First-principles data

gas-phase dissociative ionization e⁻ + LaCl2(OEt) → LaCl(OEt) + Cl⁺ + 2 e⁻ by r2SCAN-D4//ωB97X-D3(BJ) (remark: not checked against measurements) → thermodynamic threshold energy at 0 K 18.28 eV
gas-phase dissociative ionization e⁻ + BBr₃(py) → BBr₂(py) + Br⁺ + 2 e⁻, py: pyridine by CCSD(T)//ωB97X-D3(BJ) (remark: not checked against measurements) → thermodynamic threshold energy at 0 K 14.69 eV
gas-phase electron-impact process MoCl₅·py + e⁻ → MoCl₅ + py⁺ + 2 e⁻, py: pyridine by B2GP-PLYP-D3(BJ)//ωB97X-D3(BJ) (remark: not checked against measurements) → thermodynamic threshold energy at 0 K 10.37 eV
gas-phase dissociative ionization e⁻ + Mg(NMe2)2 → Mg(NMe2) + NMe2⁺ (rearranged) + 2 e⁻ by PBE0-D3(BJ)//ωB97X-D3(BJ) (remark: not checked against measurements) → thermodynamic threshold energy at 0 K 8.52 eV
gas-phase ion-pair formation e⁻ + Y(NMe2)2(OH) → Y(NMe2)2⁺ + OH⁻ + e⁻ by ωB97M-V//ωB97X-D3(BJ) (remark: not checked against measurements) → thermodynamic threshold energy at 0 K 8.85 eV
gas-phase dissociative electron attachment e⁻ + RhCp(vtms) → Rh(vtms) + Cp⁻, vtms: vinyltrimethylsilane by ωB97M-V//ωB97X-D3(BJ) (remark: not checked against measurements) → thermodynamic threshold energy at 0 K 1.70 eV
gas-phase dissociative ionization e⁻ + Si(OMe)3(dmae) → Si(OMe)3⁺ + dmae + 2 e⁻, dmae: 2-dimethylaminoethoxo by B2GP-PLYP-D3(BJ)//ωB97X-D3(BJ) (remark: not checked against measurements) → thermodynamic threshold energy at 0 K 11.37 eV
gas-phase electron-impact dipolar dissociation of BBr₃(C4H8O) to BBr₃⁻ + C4H8O⁺ + e⁻, thf: tetrahydrofuran by CCSD(T)//ωB97X-D3(BJ) (remark: not checked against measurements) → thermodynamic threshold energy at 0 K 9.38 eV
the gas-phase dissociative ionization e⁻ + Hf(NMe2)3(OSiH3) → Hf(NMe2)3⁺ + SiH3O + 2 e⁻ by r2SCAN-D4//ωB97X-D3(BJ) (remark: not checked against measurements) → thermodynamic threshold energy at 0 K 11.21 eV
gas-phase dissociative electron attachment e⁻ + Mg(SiMe3)2 → Mg(SiMe3)⁻ + SiMe3 by B2GP-PLYP-D3(BJ)//ωB97X-D3(BJ) (remark: not checked against measurements) → thermodynamic threshold energy at 0 K 1.39 eV
the gas-phase dissociative ionization e⁻ + MnCp(CO)(OH2) → MnCp(CO)⁺ + H2O + 2 e⁻ by ωB97M-V//ωB97X-D3(BJ) (remark: not checked against measurements; a ground state's spin is unsure) → thermodynamic threshold energy at 0 K 6.40 eV
gas-phase ion-pair formation e⁻ + NbF5(NHMe2) → NbF4(NHMe2)⁺ + F⁻ + e⁻ by ωB97M-V//ωB97X-D3(BJ) (remark: not checked against measurements) → thermodynamic threshold energy at 0 K 9.05 eV
F atom loss on electron ionization of gaseous C₂F₅CH₂OH leaving a rearranged CF₃CFCH₂OH⁺ cation and 2 free electrons, parent molecule: 2,2,3,3,3-pentafluoro-1-propanol by CCSD(T)//ωB97X-D3(BJ) → thermodynamic threshold energy at 0 K 13.36 eV
gas-phase dissociative ionization e⁻ + BBr3(NHMe2) → BBr2(NHMe2) + Br⁺ + 2 e⁻ by ωB97M-V//ωB97X-D3(BJ) (remark: not checked against measurements) → thermodynamic threshold energy at 0 K 15.88 eV
formation of the C₆H₆⁺/Fe(C₄H₆)⁻ ion pair in electron collisions with free Fe(C₆H₆)(C₄H₆) molecules, ligand: butadiene by ωB97M-V//ωB97X-D3(BJ) (remark: not checked against measurements; the double hybrid and the other functionals disagree; a ground state's spin is unsure; spin-contaminated) → thermodynamic threshold energy at 0 K 10.12 eV
gas-phase dissociative electron attachment e⁻ + CrO2(OH)(OiPr) → CrO2(OH)⁻ + OiPr by ωB97M-V//ωB97X-D3(BJ) (remark: not checked against measurements; the double hybrid and the other functionals disagree) → thermodynamic threshold energy at 0 K 0.09 eV
gas-phase dissociative ionization e⁻ + Y(NH2)(OiPr)2 → Y(NH2)(OiPr) + OiPr⁺ (rearranged) + 2 e⁻ by r2SCAN-D4//ωB97X-D3(BJ) (remark: not checked against measurements) → thermodynamic threshold energy at 0 K 10.36 eV
gas-phase dissociative ionization e⁻ + Zr(OMe)4(NHMe2) → Zr(OMe)4⁺ + HNMe2 + 2 e⁻ by ωB97M-V//ωB97X-D3(BJ) (remark: not checked against measurements) → thermodynamic threshold energy at 0 K 9.71 eV
the gas-phase dissociative electron attachment e⁻ + Co(CO)2(NO)(PMe3) → Co(CO)2(PMe3) + NO⁻ by r2SCAN-D4//ωB97X-D3(BJ) (remark: not checked against measurements) → thermodynamic threshold energy at 0 K 2.64 eV
gas-phase dissociative electron attachment e⁻ + Y(NH2)(OiPr)2 → Y(NH2)(OiPr) + OiPr⁻ by r2SCAN-D4//ωB97X-D3(BJ) (remark: not checked against measurements) → thermodynamic threshold energy at 0 K 3.00 eV
gas-phase dissociative ionization e⁻ + LaCp2Br → LaCp2 + Br⁺ + 2 e⁻ by r2SCAN-D4//ωB97X-D3(BJ) (remark: not checked against measurements) → thermodynamic threshold energy at 0 K 16.52 eV
gas-phase dissociative ionization e⁻ + BMe(NMe2) → BMe + NMe2⁺ (rearranged) + 2 e⁻ by B2GP-PLYP-D3(BJ)//ωB97X-D3(BJ) (remark: not checked against measurements) → thermodynamic threshold energy at 0 K 9.95 eV
gas-phase ion-pair formation e⁻ + TeMe(NHtBu) → Te(NHtBu)⁺ + CH3⁻ + e⁻ by ωB97M-V//ωB97X-D3(BJ) (remark: not checked against measurements; a ground state's spin is unsure; spin-contaminated) → thermodynamic threshold energy at 0 K 9.61 eV
gas-phase dissociative electron attachment e⁻ + NiMe2(tmeda) → NiMe(tmeda) + CH3⁻, tmeda: tetramethylethylenediamine by PBE0-D3(BJ)//ωB97X-D3(BJ) (remark: not checked against measurements) → thermodynamic threshold energy at 0 K 1.90 eV